{"formula": "isolated neutral Ne–Ag diatomic system", "case": "most stable electronic state found, E = 0 for the dissociated atoms", "xc": "scalar-relativistic LDA", "remark": "not checked against measurements", "E_int at R = 1.8 Å [eV]": 1.937, "E_int at R = 2 Å [eV]": 0.775, "E_int at R = 2.2 Å [eV]": 0.292, "E_int at R = 2.4 Å [eV]": 0.089, "E_int at R = 2.6 Å [eV]": 0.005, "E_int at R = 2.8 Å [eV]": -0.026}
{"formula": "isolated Xe⁰–Xe⁰ atom pair", "case": "most stable electronic state found, E = 0 for the dissociated atoms", "xc": "scalar-relativistic CCSD(T)", "remark": "the same calculation in r2SCAN missed its lab check on noble gases' repulsion below 80 eV", "E_int at R = 0.8 Å [eV]": 835.1, "E_int at R = 0.9 Å [eV]": 543.9, "E_int at R = 1 Å [eV]": 362.3, "E_int at R = 1.1 Å [eV]": 249.5, "E_int at R = 1.2 Å [eV]": 176.9, "E_int at R = 1.3 Å [eV]": 128.3}
{"formula": "isolated neutral Cu–Sr diatomic system", "case": "most stable electronic state found, E = 0 for the dissociated atoms", "xc": "scalar-relativistic Hartree-Fock", "remark": "not checked against measurements", "E_int at R = 0.6 Å [eV]": 996.7, "E_int at R = 0.7 Å [eV]": 552.7, "E_int at R = 0.8 Å [eV]": 312.5, "E_int at R = 0.9 Å [eV]": 186.1, "E_int at R = 1 Å [eV]": 116.0, "E_int at R = 1.1 Å [eV]": 74.60}
{"formula": "isolated neutral Ar–Ta diatomic system", "case": "most stable electronic state found, E = 0 for the dissociated atoms", "xc": "scalar-relativistic MP2", "remark": "not checked against measurements; lacks spin-orbit coupling, which matters here", "E_int at R = 2.8 Å [eV]": 0.229, "E_int at R = 3 Å [eV]": 0.135, "E_int at R = 3.25 Å [eV]": 0.058, "E_int at R = 3.5 Å [eV]": 0.012}
{"formula": "isolated neutral Rb–Ag diatomic system", "case": "most stable electronic state found, E = 0 for the dissociated atoms", "xc": "scalar-relativistic LDA", "remark": "not checked against measurements", "E_int at R = 0.7 Å [eV]": 860.5, "E_int at R = 0.8 Å [eV]": 524.6, "E_int at R = 0.9 Å [eV]": 318.2, "E_int at R = 1 Å [eV]": 195.8, "E_int at R = 1.1 Å [eV]": 123.3, "E_int at R = 1.2 Å [eV]": 79.24}
{"formula": "isolated neutral Xe–W diatomic system", "case": "most stable electronic state found, E = 0 for the dissociated atoms", "xc": "scalar-relativistic LDA", "remark": "not checked against measurements", "E_int at R = 0.9 Å [eV]": 491.5, "E_int at R = 1 Å [eV]": 315.4, "E_int at R = 1.1 Å [eV]": 205.9}
{"formula": "isolated neutral Li–Mn diatomic system", "case": "most stable electronic state found, E = 0 for the dissociated atoms", "xc": "scalar-relativistic Hartree-Fock", "remark": "not checked against measurements", "E_int at R = 0.3 Å [eV]": 708.6, "E_int at R = 0.35 Å [eV]": 482.3, "E_int at R = 0.4 Å [eV]": 340.7, "E_int at R = 0.45 Å [eV]": 249.2, "E_int at R = 0.5 Å [eV]": 188.0, "E_int at R = 0.6 Å [eV]": 113.8}
{"formula": "an isolated pair of neutral Zn and Zr atoms", "case": "lowest electronic state found, relative to the separate atoms", "xc": "scalar-relativistic MP2", "remark": "not checked against measurements", "E_int at R = 0.4 Å [eV]": 3627.2, "E_int at R = 0.45 Å [eV]": 2581.2, "E_int at R = 0.5 Å [eV]": 1892.6, "E_int at R = 0.6 Å [eV]": 1046.9, "E_int at R = 0.7 Å [eV]": 570.7, "E_int at R = 0.8 Å [eV]": 330.3}
{"formula": "an isolated pair of neutral P and Ru atoms", "case": "lowest electronic state found, relative to the separate atoms", "xc": "scalar-relativistic LDA", "remark": "not checked against measurements", "E_int at R = 0.5 Å [eV]": 1216.1, "E_int at R = 0.6 Å [eV]": 694.6, "E_int at R = 0.7 Å [eV]": 421.0, "E_int at R = 0.8 Å [eV]": 261.3, "E_int at R = 0.9 Å [eV]": 160.5, "E_int at R = 1 Å [eV]": 96.12}
{"formula": "isolated neutral Xe–Bi diatomic system", "case": "most stable electronic state found, E = 0 for the dissociated atoms", "xc": "scalar-relativistic PBE0", "remark": "not checked against measurements", "E_int at R = 0.9 Å [eV]": 627.5, "E_int at R = 1 Å [eV]": 403.4, "E_int at R = 1.1 Å [eV]": 264.5}
{"formula": "isolated neutral Al–Ca diatomic system", "case": "most stable electronic state found, E = 0 for the dissociated atoms", "xc": "scalar-relativistic MP2", "remark": "not checked against measurements", "E_int at R = 0.15 Å [eV]": 9323.2, "E_int at R = 0.2 Å [eV]": 5357.5, "E_int at R = 0.25 Å [eV]": 3368.2, "E_int at R = 0.3 Å [eV]": 2290.5, "E_int at R = 0.4 Å [eV]": 1184.4, "E_int at R = 0.45 Å [eV]": 855.4}
{"formula": "isolated neutral Mg–Tl diatomic system", "case": "most stable electronic state found, E = 0 for the dissociated atoms", "xc": "scalar-relativistic MP2", "remark": "not checked against measurements; lacks spin-orbit coupling, which matters here", "E_int at R = 1.5 Å [eV]": 17.13, "E_int at R = 1.6 Å [eV]": 11.99, "E_int at R = 1.8 Å [eV]": 6.058, "E_int at R = 2 Å [eV]": 2.900, "E_int at R = 2.2 Å [eV]": 1.183, "E_int at R = 2.4 Å [eV]": 0.333}
{"formula": "isolated neutral Ge–Nb diatomic system", "case": "most stable electronic state found, E = 0 for the dissociated atoms", "xc": "scalar-relativistic r2SCAN", "remark": "not checked against measurements", "E_int at R = 2.2 Å [eV]": -2.281}
{"formula": "isolated neutral V–Sr diatomic system", "case": "most stable electronic state found, E = 0 for the dissociated atoms", "xc": "scalar-relativistic MP2", "remark": "not checked against measurements; far from CCSD(T), as second order isn't enough", "E_int at R = 1.5 Å [eV]": 14.25}
{"formula": "isolated neutral Sc–Mn diatomic system", "case": "most stable electronic state found, E = 0 for the dissociated atoms", "xc": "scalar-relativistic LDA", "remark": "not checked against measurements", "E_int at R = 1.1 Å [eV]": 28.58, "E_int at R = 1.2 Å [eV]": 14.73, "E_int at R = 1.3 Å [eV]": 6.454, "E_int at R = 1.4 Å [eV]": 1.856, "E_int at R = 1.5 Å [eV]": -0.836, "E_int at R = 1.6 Å [eV]": -2.066}
{"formula": "an isolated pair of neutral He and Mo atoms", "case": "lowest electronic state found, relative to the separate atoms", "xc": "scalar-relativistic ωB97M-V", "remark": "not checked against measurements", "E_int at R = 2.2 Å [eV]": 0.403, "E_int at R = 2.4 Å [eV]": 0.272, "E_int at R = 2.6 Å [eV]": 0.188, "E_int at R = 2.8 Å [eV]": 0.130, "E_int at R = 3 Å [eV]": 0.089}
{"formula": "isolated neutral Ar–Cr diatomic system", "case": "most stable electronic state found, E = 0 for the dissociated atoms", "xc": "scalar-relativistic LDA", "remark": "not checked against measurements", "E_int at R = 3 Å [eV]": -0.051}
{"formula": "isolated neutral Cr–Xe diatomic system", "case": "most stable electronic state found, E = 0 for the dissociated atoms", "xc": "scalar-relativistic ωB97M-V", "remark": "not checked against measurements", "E_int at R = 2.2 Å [eV]": 2.027, "E_int at R = 2.4 Å [eV]": 0.990, "E_int at R = 2.6 Å [eV]": 0.498, "E_int at R = 2.8 Å [eV]": 0.270, "E_int at R = 3 Å [eV]": 0.161, "E_int at R = 3.25 Å [eV]": 0.095}
{"formula": "isolated neutral C–Sc diatomic system", "case": "most stable electronic state found, E = 0 for the dissociated atoms", "xc": "scalar-relativistic ωB97M-V", "remark": "not checked against measurements", "E_int at R = 0.8 Å [eV]": 61.50, "E_int at R = 0.9 Å [eV]": 34.26, "E_int at R = 1 Å [eV]": 18.68, "E_int at R = 1.1 Å [eV]": 9.747, "E_int at R = 1.2 Å [eV]": 4.561, "E_int at R = 1.3 Å [eV]": 1.415}
{"formula": "an isolated pair of neutral Ti and Co atoms", "case": "lowest electronic state found, relative to the separate atoms", "xc": "scalar-relativistic MP2", "remark": "not checked against measurements", "E_int at R = 0.25 Å [eV]": 6708.9, "E_int at R = 0.3 Å [eV]": 4292.5, "E_int at R = 0.35 Å [eV]": 2888.5, "E_int at R = 0.4 Å [eV]": 2038.5, "E_int at R = 0.45 Å [eV]": 1486.2, "E_int at R = 0.5 Å [eV]": 1065.2}
{"formula": "isolated neutral F–V diatomic system", "case": "most stable electronic state found, E = 0 for the dissociated atoms", "xc": "scalar-relativistic PBE0", "remark": "not checked against measurements", "E_int at R = 1.5 Å [eV]": -4.076}
{"formula": "an isolated pair of neutral H and Xe atoms", "case": "lowest electronic state found, relative to the separate atoms", "xc": "scalar-relativistic CCSD(T)", "remark": "not checked against measurements", "E_int at R = 0.6 Å [eV]": 85.69, "E_int at R = 0.7 Å [eV]": 54.53, "E_int at R = 0.8 Å [eV]": 35.11, "E_int at R = 0.9 Å [eV]": 22.85, "E_int at R = 1 Å [eV]": 15.17, "E_int at R = 1.1 Å [eV]": 10.39}
{"formula": "isolated neutral He–Cs diatomic system", "case": "most stable electronic state found, E = 0 for the dissociated atoms", "xc": "scalar-relativistic PBE0", "remark": "not checked against measurements", "E_int at R = 0.1 Å [eV]": 7344.6, "E_int at R = 0.125 Å [eV]": 5092.6, "E_int at R = 0.15 Å [eV]": 3735.7, "E_int at R = 0.2 Å [eV]": 2230.7, "E_int at R = 0.25 Å [eV]": 1428.3, "E_int at R = 0.3 Å [eV]": 955.5}
{"formula": "isolated neutral Cl–La diatomic system", "case": "most stable electronic state found, E = 0 for the dissociated atoms", "xc": "scalar-relativistic LDA", "remark": "not checked against measurements", "E_int at R = 0.25 Å [eV]": 9821.9, "E_int at R = 0.3 Å [eV]": 6423.0, "E_int at R = 0.35 Å [eV]": 4316.6, "E_int at R = 0.4 Å [eV]": 3024.0, "E_int at R = 0.45 Å [eV]": 2194.4, "E_int at R = 0.5 Å [eV]": 1635.8}
{"formula": "isolated neutral Ca–Ni diatomic system", "case": "most stable electronic state found, E = 0 for the dissociated atoms", "xc": "scalar-relativistic LDA", "remark": "not checked against measurements", "E_int at R = 1.8 Å [eV]": -3.034, "E_int at R = 2 Å [eV]": -3.362}
{"formula": "isolated neutral Rh–Pd diatomic system", "case": "most stable electronic state found, E = 0 for the dissociated atoms", "xc": "scalar-relativistic ωB97M-V", "remark": "not checked against measurements", "E_int at R = 1.4 Å [eV]": 31.59, "E_int at R = 1.5 Å [eV]": 19.63, "E_int at R = 1.6 Å [eV]": 11.83, "E_int at R = 1.8 Å [eV]": 3.532, "E_int at R = 2 Å [eV]": 0.474, "E_int at R = 2.2 Å [eV]": -0.464}
{"formula": "isolated neutral O–I diatomic system", "case": "most stable electronic state found, E = 0 for the dissociated atoms", "xc": "scalar-relativistic PBE0", "remark": "not checked against measurements", "E_int at R = 0.5 Å [eV]": 854.3, "E_int at R = 0.6 Å [eV]": 483.4, "E_int at R = 0.7 Å [eV]": 291.0, "E_int at R = 0.8 Å [eV]": 183.1, "E_int at R = 0.9 Å [eV]": 116.1, "E_int at R = 1 Å [eV]": 70.36}
{"formula": "isolated neutral He–Ta diatomic system", "case": "most stable electronic state found, E = 0 for the dissociated atoms", "xc": "scalar-relativistic Hartree-Fock", "remark": "not checked against measurements; lacks spin-orbit coupling, which matters here", "E_int at R = 1.2 Å [eV]": 9.408, "E_int at R = 1.3 Å [eV]": 6.051, "E_int at R = 1.4 Å [eV]": 3.862, "E_int at R = 1.5 Å [eV]": 2.489, "E_int at R = 1.6 Å [eV]": 1.643, "E_int at R = 1.8 Å [eV]": 0.826}
{"formula": "isolated neutral P–I diatomic system", "case": "most stable electronic state found, E = 0 for the dissociated atoms", "xc": "scalar-relativistic LDA", "remark": "not checked against measurements", "E_int at R = 0.6 Å [eV]": 865.6, "E_int at R = 0.7 Å [eV]": 523.0, "E_int at R = 0.8 Å [eV]": 324.0, "E_int at R = 0.9 Å [eV]": 209.9, "E_int at R = 1 Å [eV]": 140.9, "E_int at R = 1.1 Å [eV]": 96.24}
{"formula": "isolated neutral Na–Co diatomic system", "case": "most stable electronic state found, E = 0 for the dissociated atoms", "xc": "scalar-relativistic MP2", "remark": "not checked against measurements", "E_int at R = 0.15 Å [eV]": 10116.9, "E_int at R = 0.2 Å [eV]": 5752.6, "E_int at R = 0.25 Å [eV]": 3625.6, "E_int at R = 0.35 Å [eV]": 1649.1, "E_int at R = 0.4 Å [eV]": 1132.4, "E_int at R = 0.45 Å [eV]": 799.5}
{"formula": "an isolated pair of neutral S and Ca atoms", "case": "lowest electronic state found, relative to the separate atoms", "xc": "scalar-relativistic r2SCAN", "remark": "not checked against measurements", "E_int at R = 1 Å [eV]": 80.07, "E_int at R = 1.1 Å [eV]": 51.28, "E_int at R = 1.2 Å [eV]": 33.46, "E_int at R = 1.3 Å [eV]": 22.39, "E_int at R = 1.4 Å [eV]": 14.68, "E_int at R = 1.5 Å [eV]": 9.217}
{"formula": "isolated neutral B–Hf diatomic system", "case": "most stable electronic state found, E = 0 for the dissociated atoms", "xc": "scalar-relativistic PBE0", "remark": "not checked against measurements", "E_int at R = 0.45 Å [eV]": 771.6, "E_int at R = 0.5 Å [eV]": 561.1, "E_int at R = 0.6 Å [eV]": 314.8}